{"formula": "F interstitial in amorphous In-Ga-Zn-O (In:Ga:Zn = 1:3:2)", "case": "site of a twofold-coordinated fluoride anion at charge -1, F–Zn and F–Ga distances of 2.03 and 2.03 Å respectively, Fermi energy at the conduction band edge, with respect to ½F2", "xc": "r2SCAN", "remark": "a learned potential made the glass; not checked against measurements; one site in one model", "energy required to form the defect in charge state -1 [eV]": -3.42}
{"formula": "Ti(C2H4)CpCl2 adsorbed on Al-terminated Al3Ti(110)", "xc": "optB88-vdW//rev-vdW-DF2", "remark": "the same calculation in rev-vdW-DF2 missed its lab check; some starts fell apart, so it may be short-lived", "formation energy taking Ti(s), CH4(g), HCl(g) and H2(g) as the reference states [eV]": 2.96}